B2 potassium iodide, bromine-on-iodine substitution (Br_I), 1 out of 16 by revPBE+D3(BJ) => substitution energy -0.29 eV
NiPt2Fe in P4/mmm, #123, copper-on-nickel substitution (Cu_Ni), 1 out of 8 by DFT-LDA (remark: not the ground state) => substitution energy 0.18 eV
cubic niobium stannide, cadmium-on-tin substitution (Cd_Sn), 1 out of 8 by DFT-LDA (remark: doubtful: it includes the strain energy of another functional's geometry) => substitution energy 1.56 eV
TiTa3C4 in Pm-3m, #221, zirconium-on-titanium substitution (Zr_Ti), 1 out of 4 by GGA-PBE => substitution energy 0.17 eV
Ru in Fm-3m, Fe substituting for Ru, 1 in 27 by r²SCAN (remark: doubtful: it includes the strain energy of another functional's geometry) => substitution energy 0.33 eV
GaIrTh in P31m, #157, ruthenium-on-iridium substitution (Ru_Ir) (next to 3 Ga and 6 Th), 1 out of 9 by GGA-PBEsol => substitution energy 0.87 eV
ordered Al0.5Ga0.5P in P-4m2, #115, nitrogen-on-phosphorus substitution (N_P), 1 out of 16 by GGA-PBEsol => substitution energy -0.02 eV
GeSi2N4 in Pm, #6, sulfur-on-nitrogen substitution (S_N) (site 5 of 8), 1 out of 16 by GGA-PBE => substitution energy 3.80 eV
Cd5ZnSeTe5 in P3m1, Br substituting for Te (site 4 of 5), 1 in 15 by AM05 (remark: doubtful: it includes the strain energy of another functional's geometry) => substitution energy 0.48 eV
CaMg2Bi2 in P-3m1, Sn substituting for Bi, 1 in 12 by GGA-PBEsol => substitution energy 0.76 eV
Ge2SiC in P3m1, #156, gallium-on-germanium substitution (Ga_Ge) (next to 1 C), 1 out of 18 by DFT-LDA => substitution energy -0.12 eV
ordered Sn0.5Si0.5C in P3m1, #156, aluminum-on-tin substitution (Al_Sn) (site 1 of 3), 1 out of 9 by DFT-LDA (remark: doubtful: it includes the strain energy of another functional's geometry) => substitution energy -1.42 eV
ε-Sn2Au, antimony-on-tin substitution (Sb_Sn) (site 1 of 2), 1 out of 16 by GGA-PBE (remark: doubtful: it includes the strain energy of another functional's geometry) => substitution energy 0.11 eV
Ga3AsSb2 in I-4m2, Si substituting for As, 1 in 5 by PET-OMat-S (machine-learned potential) => substitution energy 0.84 eV
NiFeAs4 in R-3m, #166, germanium-on-arsenic substitution (Ge_As) (4-fold site), 1 out of 16 by GGA-PBE (remark: doubtful: it includes the strain energy of another functional's geometry) => substitution energy -0.01 eV
Rb2PtCl4 in P4/mmm, Au substituting for Pt, 1 in 4 by GGA-PBEsol => substitution energy 0.68 eV
TiSnBa2O6 in Fm-3m, #225, indium-on-tin substitution (In_Sn), 1 out of 4 by r2SCAN+rVV10 (remark: doubtful: it includes the strain energy of another functional's geometry) => substitution energy 2.32 eV
rhombohedral Sb in R-3m, Sn substituting for Sb, 1 in 32 by rSCAN (remark: doubtful: it includes the strain energy of another functional's geometry) => substitution energy -0.02 eV
AgTlSe in Pnma, As substituting for Se, 1 in 8 by DFT-LDA (remark: doubtful: it includes the strain energy of another functional's geometry) => substitution energy 1.33 eV
Y5Ir3 in P4/ncc, Sc substituting for Y (10-fold site), 1 in 20 by GGA-PBE => substitution energy -0.28 eV
ordered PbS0.25Se0.75 in P4/mmm, #123, arsenic-on-sulfur substitution (As_S), 1 out of 4 by GGA-PBE (remark: doubtful: it includes the strain energy of another functional's geometry) => substitution energy 1.91 eV
α-quartz silicon dioxide in P3_121, #152, aluminum-on-silicon substitution (Al_Si), 1 out of 9 by DFT-LDA (remark: doubtful: it includes the strain energy of another functional's geometry) => substitution energy 2.69 eV
YRh3B in R-3m, Hf substituting for Y, 1 in 7 by PET-MAD-S 1.6 (machine-learned potential) => substitution energy -0.27 eV
Al2NP in R3m, #160, silicon-on-aluminum substitution (Si_Al) (4-fold site), 1 out of 26 by r²SCAN (remark: doubtful) => substitution energy 0.39 eV
ordered Ga0.5Al0.5As in P3m1, #156, tin-on-aluminum substitution (Sn_Al), (0001)-oriented, in-plane biaxial strain of -0.8%, 1 of 9 sites doped by PET-OMAD-S (machine-learned potential) => substitution energy 0.94 eV
lithium nitride hydride in C2/c, #15, carbon-on-nitrogen substitution (C_N), 1 out of 4 by SevenNet-0 (machine-learned potential) => substitution energy 3.30 eV
Ti5Ge3 in P6_3/mcm, #193, hafnium-on-titanium substitution (Hf_Ti) (8-fold site), 1 out of 20 by WC (remark: doubtful: it includes the strain energy of another functional's geometry) => substitution energy 0.57 eV
filled skutterudite Os4CeP12, silicon-on-phosphorus substitution (Si_P), 1 out of 24 by GGA-PBE (remark: doubtful: it includes the strain energy of another functional's geometry) => substitution energy 1.25 eV
GaTlZnO4 in R3m, #160, iron-on-zinc substitution (Fe_Zn), 1 out of 4 by GGA-PBEsol (remark: doubtful) => substitution energy 0.78 eV
TiTaCN in R3m, Bi substituting for Ti, 1 in 13 by DFT-LDA (remark: doubtful: it includes the strain energy of another functional's geometry) => substitution energy 9.26 eV
6R-calcium disilicide, cadmium-on-calcium substitution (Cd_Ca), 1 out of 8 by PBE+D3(BJ) (remark: doubtful: it includes the strain energy of another functional's geometry) => substitution energy 2.21 eV
elemental silver in Fm-3m, #225, gold substitutional (Au_Ag), 1 out of 27 by GGA-PBE => substitution energy -0.20 eV